First-principles data

- Ba2PdPH in P2_1/m, no. 11: HSE06 calculated band gap 0.84 eV